First-principles data

[PET-OMat-S (machine-learned potential)] Sr₂Al₃Ge (Pmm2) (remark: without LO-TO splitting): highest Γ-point phonon frequency = 392 cm^-1
[DFT (PBEsol)] Be₄SeO₃ (P-43m) (remark: doubtful): ε(0) = 12